Relaxed structures from a DFT study of these cases:
- an As vacancy with added H near the interface of Al2O3 on cation-terminated In0.5Ga0.5As(001)
- an As vacancy near the interface of Al2O3 on cation-terminated In0.5Ga0.5As(001)

They can include metastable forms and reference structures, such as a clean host or a free molecule. Learned potentials proposed many of the starting structures, and made any amorphous part.

A periodic cell (Al58As47Ga28H3In28O98, charge +1, net moment 1 μB), relaxed in HSE06:
262
Lattice="11.849 0 0 0 11.7451 0 0.4268 0.5867 31.418" pbc="T T T"
In 6.51 5.645 0.021
In 0.483 0.122 0.055
Ga 9.089 3.154 0.088
O 7.866 10.602 0.129
Ga 2.661 3.326 0.231
In 11.427 6.623 0.277
In 6.144 0.073 0.463
Ga 2.915 9.187 0.835
Ga 8.972 9.287 0.836
As 4.397 4.75 1.52
As 7.65 1.831 1.66
As 10.262 4.727 1.661
As 7.532 7.478 1.743
As 1.685 1.684 1.82
As 1.545 7.5 1.83
As 10.557 10.796 1.869
As 4.431 10.642 2.004
In 0.058 3.237 3.108
In 5.94 3.291 3.079
Ga 9.037 0.392 3.21
Ga 3.116 6.111 3.169
Ga 8.891 6.095 3.238
In 6.008 8.979 3.272
In 0.092 9.154 3.313
Ga 3.02 0.372 3.387
As 1.701 4.662 4.611
As 7.646 10.563 4.604
As 4.476 1.827 4.715
As 10.326 1.865 4.709
As 7.528 4.655 4.701
As 4.347 7.615 4.725
As 10.313 7.601 4.662
As 1.684 10.592 4.801
In 6.062 0.276 6.104
Ga 3.054 3.261 6.139
In 0.108 6.145 6.082
Ga 8.975 9.108 6.106
In 11.905 0.367 6.176
Ga 8.942 3.255 6.179
In 5.975 6.159 6.166
Ga 3.037 9.11 6.205
As 7.6 1.756 7.633
As 1.662 1.857 7.64
As 10.362 4.714 7.607
As 1.655 7.616 7.617
As 7.607 7.646 7.591
As 4.438 10.594 7.605
As 10.317 10.583 7.6
As 4.39 4.698 7.656
Ga 3.071 0.368 9.007
Ga 8.997 6.177 9.045
In 11.872 9.066 9.041
Ga 8.974 0.298 9.084
In 6.008 3.227 9.098
Ga 2.985 6.142 9.083
In 6.03 9.118 9.051
In 11.939 3.325 9.176
As 1.625 10.634 10.418
As 7.651 4.705 10.519
As 4.462 7.543 10.511
As 7.578 10.589 10.547
As 4.396 1.774 10.565
As 10.363 1.752 10.565
As 10.322 7.624 10.574
As 1.626 4.853 10.713
Ga 3.325 9.374 11.556
In 11.963 0.297 12.046
In 6.05 0.354 12.031
Ga 3.027 3.263 12.003
Ga 9.015 3.256 12.008
Ga 8.907 9.073 11.973
In 6.109 6.142 12.051
In 11.927 6.397 12.301
As 4.529 4.604 13.438
As 4.399 10.505 13.373
As 10.307 10.511 13.398
As 1.655 1.817 13.496
As 7.664 1.813 13.499
As 10.36 4.684 13.575
As 7.642 7.608 13.554
H 2.121 6.933 14.135
Ga 2.983 11.938 14.773
Ga 3.206 6.045 14.89
In 5.974 9.094 14.917
Ga 9.004 12.007 14.899
In 5.971 3.119 15.044
In 11.826 3.133 15.094
Ga 8.998 6.101 15.083
In 11.522 8.937 15.062
As 2.046 4.343 16.241
As 1.534 10.499 16.157
As 4.58 1.263 16.313
As 7.474 10.722 16.298
As 4.484 7.518 16.417
As 7.645 4.5 16.523
As 10.389 1.498 16.552
As 10.383 7.323 16.738
Ga 2.875 9.002 17.533
Ga 8.784 9.06 17.474
Ga 3.194 2.635 17.666
In 6.456 6.421 17.777
Ga 8.888 2.793 18.022
In 0.491 0.347 18.053
In 1.634 5.751 18.245
O 1.513 7.809 18.213
In 6.165 12.053 18.323
O 7.401 8.133 18.395
O 1.657 2.037 18.617
O 7.866 1.477 18.949
O 4.351 3.327 18.954
H 9.654 3.691 19.03
O 3.062 10.045 18.974
O 8.761 10.143 19.103
O 3.361 5.989 19.54
O 4.419 0.728 19.61
Al 0.938 8.371 19.748
O 5.844 10.303 19.703
O 0.817 4.616 19.801
Al 4.629 4.806 19.813
O 6.054 5.855 19.778
O 11.307 9.248 19.845
Al 7.274 9.278 19.757
O 11.667 11.697 19.965
Al 1.209 2.907 20.099
Al 10.153 10.654 20.136
Al 4.112 10.794 20.12
Al 4.445 2.239 20.616
O 11.918 7.075 20.681
Al 8.047 1.485 20.77
O 11.509 2.494 20.817
O 6.328 2.24 20.922
O 2.316 8.341 20.88
O 9.609 0.516 21.109
O 2.655 2.916 21.108
Al 3.151 6.844 21.058
O 7.222 8.206 21.203
Al 0.504 5.522 21.274
O 4.782 4.035 21.395
Al 6.248 6.705 21.356
O 8.615 3.111 21.511
Al 10.915 8.417 21.469
O 9.525 9.646 21.503
Al 11.457 0.828 21.624
O 3.249 10.64 21.776
Al 10.342 3.285 21.941
Al 6.798 3.686 21.945
O 7.387 11.945 21.938
O 2.181 5.661 21.993
O 4.611 6.93 21.978
O 4.362 1.203 22.197
O 10.967 4.936 22.202
O 1.283 0.927 22.381
O 6.977 5.444 22.361
Al 2.187 9.29 22.403
Al 3.112 4.076 22.454
O 9.848 7.425 22.504
O 0.359 9.123 22.505
Al 6.035 1.091 22.648
Al 8.438 8.595 22.552
Al 9.018 11.473 22.808
Al 2.913 12.111 22.816
O 10.897 11.461 23.033
O 11.054 2.345 23.256
O 6.578 2.698 23.384
Al 10.288 6.043 23.488
O 1.629 3.762 23.6
O 2.892 8.099 23.568
O 4.187 4.761 23.711
O 8.539 9.986 23.727
Al 1.071 2.067 23.787
Al 3.816 6.561 23.835
Al 11.864 10.274 23.834
O 7.587 7.707 23.872
O 8.887 1.166 23.95
O 1.849 10.351 24.037
Al 7.289 6.001 24.061
O 8.968 5.196 24.247
O 6.218 0.465 24.4
O 2.826 1.303 24.352
O 11.768 6.372 24.42
Al 7.392 1.768 24.618
Al 1.199 5.12 24.725
O 5.294 6.82 24.745
Al 10.344 1.695 24.907
Al 2.43 8.974 25.045
Al 8.183 8.954 25.141
O 12.12 1.457 25.23
O 2.642 5.965 25.239
O 11.055 9.58 25.23
Al 5.067 4.656 25.254
O 6.823 4.795 25.256
O 6.372 9.562 25.432
O 9.495 7.587 25.559
Al 8.565 4.155 25.721
Al 11.422 7.793 25.697
O 10.269 3.38 25.782
Al 3.711 1.48 25.887
Al 5.418 8.168 25.908
Al 6.104 11.243 25.884
O 4.643 3.042 25.976
O 7.872 2.532 26.071
O 1.272 8.328 26.172
O 3.744 8.77 26.174
O 9.774 0.518 26.288
O 1.057 4.327 26.305
O 4.602 11.838 26.555
O 8.622 9.717 26.717
Al 10.312 10.526 26.702
Al 0.757 1.071 26.845
O 4.545 5.375 26.902
Al 2.637 5.127 27.02
O 11.165 6.593 27.047
O 2.412 1.508 27.123
Al 11.443 3.689 27.093
Al 9.401 6.672 27.062
O 6.606 7.48 27.083
O 12.114 11.197 27.06
O 6.969 12.078 27.228
O 8.748 5.062 27.259
Al 8.487 1.298 27.383
Al 2.62 8.125 27.564
Al 4.866 3.687 27.741
O 11.571 2.094 27.872
O 1.941 6.485 27.968
Al 5.621 6.347 28.119
Al 7.66 8.849 28.051
O 3.114 3.834 28.207
O 10.85 9.471 28.213
Al 12.135 6.233 28.445
O 4.193 7.594 28.363
Al 5.432 12.154 28.367
O 4.923 2.128 28.491
O 8.814 2.691 28.541
O 6.283 4.633 28.464
O 8.89 7.479 28.477
O 6.098 9.713 28.461
Al 12.233 10.44 28.615
Al 8.024 4.239 28.722
O 11.775 4.521 28.682
O 1.982 9.553 28.66
Al 3.092 1.978 28.758
O 9.247 12.079 28.839
O 3.731 11.927 29.143
Al 10.579 1.431 29.23
Al 5.205 8.574 29.419
Al 10.02 8.494 29.462
O 8.471 9.522 29.525
O 11.467 7.207 29.683
Al 3.043 10.492 29.74
O 11.771 11.796 29.715
O 6.17 7.112 29.75
Al 8.074 11.173 29.784
O 6.524 12.053 29.843
O 1.732 2.153 29.918
Al 0.645 3.555 30.018
O 8.313 4.766 30.442
O 10.893 2.706 30.562
O 4.181 9.386 30.567
H 4.143 3.282 30.681
O 1.491 4.664 31.071
O 10.462 8.811 31.189
O 2.15 10.795 31.223

A periodic cell (Al58As47Ga28H3In28O98), relaxed in HSE06:
262
Lattice="11.849 0 0 0 11.7451 0 0.4268 0.5867 31.418" pbc="T T T"
In 6.516 5.662 0.033
In 0.515 0.115 0.088
Ga 9.089 3.148 0.076
O 7.883 10.604 0.131
Ga 2.677 3.33 0.248
In 11.421 6.643 0.284
In 6.157 0.076 0.467
Ga 2.946 9.189 0.854
Ga 8.983 9.294 0.854
As 4.407 4.766 1.536
As 7.661 1.838 1.668
As 10.269 4.729 1.656
As 1.701 1.699 1.846
As 1.557 7.513 1.841
As 7.544 7.49 1.765
As 10.571 10.802 1.885
As 4.451 10.655 2.023
In 0.072 3.263 3.131
In 5.958 3.311 3.1
Ga 9.055 0.409 3.232
Ga 3.128 6.131 3.198
Ga 8.914 6.106 3.256
In 6.03 9 3.306
In 0.12 9.172 3.342
Ga 3.039 0.388 3.415
As 1.708 4.691 4.638
As 7.668 10.585 4.632
As 4.49 1.852 4.736
As 10.342 1.887 4.73
As 7.544 4.678 4.723
As 10.343 7.612 4.678
As 4.366 7.637 4.754
As 1.702 10.619 4.835
In 6.077 0.302 6.134
In 0.135 6.182 6.14
Ga 9.01 9.124 6.129
In 11.928 0.407 6.222
Ga 3.064 3.29 6.169
Ga 8.963 3.283 6.212
In 6.006 6.193 6.21
Ga 3.056 9.134 6.25
As 7.655 7.677 7.623
As 4.454 10.635 7.636
As 10.346 10.601 7.622
As 7.616 1.786 7.659
As 1.674 1.91 7.686
As 4.395 4.736 7.678
As 10.376 4.745 7.652
As 1.683 7.648 7.675
Ga 9.004 0.326 9.103
Ga 3.062 0.393 9.056
In 6.02 3.273 9.114
Ga 9.037 6.222 9.117
In 11.922 9.136 9.11
In 6.065 9.156 9.068
In 11.967 3.395 9.248
Ga 3.046 6.195 9.164
As 4.514 7.649 10.517
As 1.699 10.663 10.475
As 4.399 1.836 10.58
As 10.38 1.779 10.59
As 7.642 4.744 10.564
As 10.404 7.643 10.643
As 7.618 10.619 10.565
As 1.613 4.964 10.805
Ga 3.077 9.141 11.823
In 6.038 0.367 12.015
Ga 2.972 3.287 12.014
Ga 9.007 3.268 12.02
Ga 8.973 9.118 11.996
In 11.946 0.263 12.057
In 6.092 6.232 12.065
In 11.987 6.561 12.533
H 2.127 8.258 12.713
As 4.424 10.533 13.312
As 1.667 1.802 13.496
As 7.659 1.809 13.489
As 4.461 4.673 13.463
As 10.375 4.677 13.542
As 10.359 10.468 13.503
As 7.711 7.607 13.586
In 11.803 8.587 14.737
In 6.013 9.152 14.824
Ga 3.038 11.931 14.751
Ga 9.017 12.007 14.897
In 5.963 3.126 15.005
In 11.906 3.191 15.051
Ga 9.002 5.997 15.1
Ga 3.349 5.794 15.276
As 1.488 10.506 16.038
As 4.478 1.408 16.326
As 7.46 10.741 16.305
As 4.536 7.605 16.387
As 10.374 1.579 16.493
As 7.599 4.49 16.538
As 1.708 4.625 16.563
As 10.362 7.392 16.686
Ga 2.83 9.025 17.371
Ga 8.753 9.079 17.495
Ga 3.067 2.813 17.668
In 6.433 6.409 17.816
In 0.414 0.396 17.952
Ga 8.864 2.789 18.016
O 1.528 7.942 18.174
In 6.088 0.362 18.276
In 0.411 6.184 18.33
O 7.367 8.136 18.388
O 1.608 2.029 18.594
O 7.843 1.462 18.931
O 4.338 3.292 18.953
H 9.622 3.695 19.028
O 2.793 10.016 19.046
O 8.747 10.127 19.116
O 3.397 5.987 19.508
O 4.351 0.676 19.593
Al 1.368 8.957 19.585
O 5.724 10.222 19.66
O 0.721 4.578 19.751
Al 4.59 4.797 19.796
O 6.081 5.792 19.794
Al 7.218 9.269 19.755
O 11.522 9.301 19.842
O 11.645 11.729 19.895
Al 1.159 2.908 20.066
Al 10.197 10.599 20.116
Al 4.035 10.763 20.119
O 11.8 6.916 20.468
Al 4.397 2.213 20.587
Al 8.031 1.447 20.752
O 11.48 2.46 20.829
O 6.295 2.181 20.902
O 2.298 8.297 20.933
Al 3.118 6.781 20.985
O 9.592 0.452 21.102
O 2.614 2.905 21.082
Al 0.479 5.467 21.24
O 7.208 8.18 21.19
Al 11.03 8.306 21.337
O 4.77 3.989 21.382
Al 6.217 6.681 21.359
O 9.611 9.493 21.394
O 8.593 3.064 21.5
Al 11.45 0.791 21.589
O 3.196 10.602 21.771
Al 6.736 3.659 21.912
O 7.373 11.91 21.928
Al 10.318 3.248 21.952
O 2.141 5.632 21.975
O 4.57 6.902 21.976
O 4.332 1.161 22.174
O 10.98 4.877 22.229
O 1.264 0.902 22.375
Al 3.089 4.057 22.433
O 6.955 5.411 22.354
O 9.919 7.358 22.466
Al 8.519 8.521 22.486
O 0.367 9.012 22.517
Al 2.181 9.226 22.452
Al 6.011 1.063 22.62
Al 9.013 11.47 22.8
Al 2.887 12.082 22.815
O 10.899 11.403 22.985
O 11.03 2.318 23.277
O 6.555 2.667 23.356
Al 10.307 6 23.487
O 1.628 3.726 23.603
O 2.907 8.081 23.616
O 8.582 9.935 23.649
O 4.176 4.74 23.691
Al 1.045 2.041 23.778
Al 3.828 6.543 23.793
O 7.624 7.667 23.828
Al 11.835 10.198 23.797
O 8.884 1.128 23.954
Al 7.309 5.964 24.038
O 1.82 10.31 24.042
O 8.976 5.158 24.244
O 2.816 1.264 24.352
O 11.773 6.337 24.441
O 6.212 12.184 24.383
Al 7.379 1.749 24.589
Al 1.207 5.087 24.724
O 5.292 6.797 24.733
Al 10.331 1.685 24.927
Al 8.199 8.928 25.087
Al 2.424 8.957 25.077
O 12.111 1.443 25.235
Al 5.052 4.665 25.243
O 6.815 4.779 25.245
O 2.649 5.928 25.24
O 11.051 9.55 25.228
O 6.379 9.54 25.392
O 9.497 7.561 25.549
Al 8.553 4.138 25.728
Al 11.422 7.758 25.699
O 10.26 3.362 25.812
Al 3.715 1.466 25.877
Al 5.418 8.152 25.885
Al 6.113 11.221 25.874
O 7.869 2.508 26.038
O 4.63 3.04 25.967
O 1.267 8.306 26.199
O 3.747 8.75 26.199
O 9.774 0.504 26.3
O 1.055 4.301 26.31
O 4.612 11.824 26.543
O 8.618 9.702 26.675
Al 10.312 10.507 26.688
Al 0.765 1.048 26.838
O 4.538 5.37 26.904
Al 2.633 5.108 27.015
O 2.418 1.488 27.119
Al 11.448 3.666 27.106
O 11.153 6.573 27.059
Al 9.389 6.662 27.059
O 6.583 7.476 27.083
O 12.123 11.176 27.059
O 6.981 12.055 27.225
O 8.716 5.065 27.257
Al 8.482 1.305 27.39
Al 2.623 8.098 27.586
Al 4.86 3.678 27.735
O 11.581 2.066 27.88
O 1.935 6.46 27.975
Al 7.648 8.856 28.023
Al 5.602 6.348 28.13
O 3.111 3.816 28.206
O 10.843 9.464 28.205
O 4.18 7.574 28.404
O 6.076 9.715 28.43
Al 5.441 12.132 28.36
O 4.927 2.111 28.474
O 8.712 2.7 28.525
O 6.25 4.642 28.485
Al 12.127 6.217 28.455
O 8.878 7.485 28.465
Al 0.397 10.406 28.606
Al 7.987 4.254 28.728
O 11.775 4.503 28.692
O 1.99 9.53 28.678
Al 3.098 1.96 28.752
O 9.27 12.102 28.86
O 3.735 11.911 29.136
Al 10.658 1.362 29.257
Al 5.212 8.577 29.42
Al 10.004 8.495 29.454
O 8.46 9.537 29.493
O 11.461 7.204 29.686
O 11.814 11.749 29.731
O 6.189 7.127 29.753
Al 3.051 10.483 29.753
Al 8.091 11.188 29.788
O 6.53 12.042 29.845
O 1.738 2.132 29.92
Al 0.658 3.54 30.026
O 8.313 4.778 30.444
O 10.903 2.68 30.556
O 4.202 9.392 30.578
H 4.152 3.278 30.695
O 1.504 4.65 31.073
O 10.45 8.82 31.178
O 2.178 10.796 31.243

A periodic cell (Al58As47Ga28H3In28O98), relaxed in HSE06:
262
Lattice="11.849 0 0 0 11.7451 0 0.4268 0.5867 31.418" pbc="T T T"
In 6.501 5.659 0.032
In 0.495 0.125 0.079
Ga 9.078 3.156 0.081
O 7.861 10.608 0.135
Ga 2.661 3.336 0.249
In 11.413 6.633 0.284
In 6.137 0.078 0.471
Ga 2.916 9.191 0.847
Ga 8.963 9.293 0.848
As 4.389 4.763 1.533
As 7.642 1.841 1.664
As 10.248 4.731 1.662
As 1.68 1.699 1.839
As 1.533 7.513 1.84
As 7.521 7.49 1.757
As 10.549 10.804 1.877
As 4.424 10.652 2.017
In 0.045 3.25 3.127
In 5.934 3.302 3.097
Ga 9.03 0.403 3.222
Ga 3.1 6.122 3.187
Ga 8.882 6.105 3.253
In 6 8.991 3.296
In 0.084 9.168 3.336
Ga 3.011 0.381 3.409
As 1.688 4.674 4.627
As 7.637 10.578 4.617
As 4.464 1.84 4.731
As 10.314 1.876 4.723
As 7.516 4.671 4.717
As 4.329 7.628 4.739
As 10.303 7.61 4.675
As 1.669 10.612 4.825
In 6.051 0.287 6.128
In 0.097 6.159 6.111
Ga 8.964 9.121 6.126
In 11.893 0.392 6.216
Ga 3.038 3.271 6.167
Ga 8.935 3.271 6.202
In 5.952 6.17 6.191
Ga 3.018 9.121 6.232
As 7.587 1.774 7.644
As 10.353 4.728 7.63
As 1.642 7.627 7.645
As 7.587 7.66 7.597
As 4.418 10.611 7.622
As 10.307 10.592 7.617
As 1.638 1.894 7.682
As 4.366 4.711 7.682
Ga 3.046 0.384 9.035
Ga 8.966 0.318 9.099
In 5.99 3.238 9.122
Ga 2.954 6.145 9.135
Ga 8.984 6.201 9.063
In 6.015 9.132 9.069
In 11.841 9.058 9.081
In 11.94 3.39 9.254
As 1.607 10.638 10.436
As 7.644 4.711 10.523
As 4.458 7.549 10.528
As 7.558 10.614 10.548
As 4.366 1.798 10.586
As 10.359 1.764 10.575
As 10.305 7.604 10.6
As 1.575 4.949 10.819
Ga 3.315 9.38 11.573
In 6.031 0.369 12.045
Ga 2.994 3.299 12.032
Ga 9.012 3.265 12.027
Ga 8.914 9.111 11.969
In 11.921 0.283 12.079
In 6.117 6.149 12.071
In 11.935 6.624 12.506
As 4.405 10.498 13.384
As 10.309 10.488 13.445
As 1.655 1.796 13.503
As 7.673 1.797 13.501
As 4.566 4.577 13.452
As 10.378 4.697 13.536
As 7.666 7.607 13.556
H 2.337 7.002 14.168
In 11.667 8.608 14.706
Ga 2.957 11.889 14.797
Ga 3.308 6.041 14.926
In 5.989 9.074 14.919
Ga 9.018 11.989 14.895
In 5.988 3.082 15.049
In 11.817 3.136 15.065
Ga 9.032 6.074 15.094
As 1.47 10.397 16.066
As 2.055 4.343 16.219
As 4.569 1.241 16.311
As 7.489 10.704 16.299
As 10.405 1.49 16.543
As 7.66 4.472 16.522
As 4.532 7.522 16.473
As 10.432 7.351 16.684
Ga 8.827 9.04 17.448
Ga 2.862 9.02 17.502
Ga 3.187 2.634 17.646
In 6.503 6.402 17.778
Ga 8.903 2.778 18.009
In 0.518 12.038 17.999
In 1.626 5.748 18.218
O 1.533 7.801 18.214
In 6.173 12.033 18.296
O 7.455 8.105 18.395
O 1.66 2.008 18.604
O 7.867 1.466 18.942
O 4.349 3.312 18.949
H 9.66 3.66 19.04
O 3.012 10.063 18.962
O 8.767 10.138 19.093
O 3.361 5.975 19.532
O 4.438 0.71 19.615
Al 0.959 8.374 19.738
Al 7.282 9.263 19.731
O 5.829 10.262 19.68
O 0.822 4.602 19.787
Al 4.633 4.797 19.798
O 6.062 5.84 19.781
O 11.319 9.239 19.845
O 11.672 11.686 19.93
Al 1.214 2.891 20.077
Al 10.158 10.642 20.114
Al 4.104 10.779 20.097
Al 4.448 2.231 20.6
O 11.938 7.073 20.68
Al 8.055 1.48 20.754
O 11.523 2.48 20.825
O 6.334 2.237 20.919
O 2.333 8.339 20.879
Al 3.157 6.834 21.043
O 9.62 0.509 21.095
O 2.655 2.906 21.099
O 7.228 8.201 21.195
Al 0.515 5.511 21.255
Al 6.252 6.701 21.348
O 4.783 4.03 21.386
O 8.624 3.103 21.509
Al 10.928 8.412 21.461
O 9.538 9.644 21.498
Al 11.475 0.798 21.579
O 3.251 10.641 21.771
Al 10.351 3.274 21.939
Al 6.806 3.684 21.933
O 7.398 11.945 21.932
O 2.188 5.655 21.987
O 4.614 6.927 21.974
O 4.367 1.211 22.197
O 10.976 4.932 22.187
O 1.283 0.923 22.376
Al 3.12 4.068 22.442
O 6.985 5.441 22.357
Al 2.196 9.289 22.399
O 9.856 7.421 22.498
Al 8.445 8.593 22.54
O 0.368 9.118 22.505
Al 6.043 1.095 22.632
Al 9.033 11.469 22.79
Al 2.919 12.117 22.806
O 10.912 11.463 23.015
O 11.055 2.378 23.285
O 6.59 2.699 23.376
Al 10.299 6.032 23.472
O 1.637 3.758 23.597
O 2.897 8.1 23.569
O 4.19 4.761 23.705
O 8.547 9.984 23.717
Al 1.059 2.068 23.776
Al 3.817 6.559 23.817
Al 11.871 10.276 23.826
O 8.904 1.153 23.946
O 7.591 7.706 23.867
O 1.851 10.348 24.04
Al 7.306 5.997 24.05
O 8.979 5.195 24.246
O 2.827 1.301 24.349
O 6.227 0.466 24.393
O 11.767 6.367 24.419
Al 7.407 1.763 24.599
Al 1.202 5.114 24.718
O 5.286 6.82 24.744
Al 10.345 1.705 24.913
Al 2.43 8.97 25.044
Al 8.186 8.959 25.131
O 12.122 1.454 25.23
Al 5.067 4.674 25.25
O 2.641 5.963 25.233
O 11.058 9.587 25.226
O 6.826 4.805 25.254
O 6.372 9.568 25.426
O 9.495 7.596 25.561
Al 8.565 4.16 25.726
Al 11.42 7.792 25.693
O 10.268 3.385 25.803
Al 3.715 1.489 25.879
Al 5.418 8.172 25.897
Al 6.112 11.252 25.88
O 4.639 3.056 25.974
O 7.877 2.532 26.051
O 1.27 8.329 26.173
O 3.743 8.768 26.177
O 9.777 0.528 26.3
O 1.057 4.328 26.304
O 4.61 11.85 26.55
O 8.62 9.727 26.708
Al 10.313 10.532 26.696
Al 0.764 1.071 26.84
O 4.538 5.387 26.902
Al 2.633 5.131 27.014
O 2.417 1.512 27.121
Al 11.449 3.69 27.101
O 11.161 6.598 27.05
Al 9.396 6.683 27.063
O 6.594 7.492 27.085
O 12.12 11.2 27.062
O 6.976 12.082 27.232
O 8.731 5.081 27.259
Al 8.486 1.319 27.39
Al 2.621 8.126 27.566
Al 4.859 3.697 27.739
O 11.579 2.091 27.877
O 1.938 6.487 27.966
Al 7.653 8.867 28.044
Al 5.608 6.362 28.124
O 3.109 3.84 28.206
O 10.848 9.478 28.21
Al 12.131 6.239 28.448
O 4.185 7.6 28.379
Al 5.436 12.161 28.365
O 4.922 2.135 28.487
O 8.751 2.714 28.531
O 6.262 4.653 28.473
O 8.883 7.495 28.476
O 6.087 9.725 28.457
Al 0.393 10.432 28.61
Al 8 4.264 28.724
O 11.777 4.526 28.686
O 1.989 9.553 28.664
Al 3.092 1.984 28.757
O 9.258 12.109 28.859
O 3.732 11.931 29.141
Al 10.63 1.399 29.247
Al 5.204 8.585 29.424
Al 10.012 8.507 29.46
O 8.469 9.546 29.512
O 11.466 7.218 29.684
Al 3.047 10.499 29.748
O 11.796 11.779 29.726
O 6.172 7.127 29.755
Al 8.08 11.196 29.79
O 6.523 12.062 29.847
O 1.73 2.154 29.919
Al 0.648 3.559 30.024
O 8.305 4.784 30.444
O 10.894 2.703 30.557
O 4.185 9.396 30.576
H 4.134 3.28 30.695
O 1.492 4.668 31.076
O 10.445 8.817 31.189
O 2.157 10.802 31.23
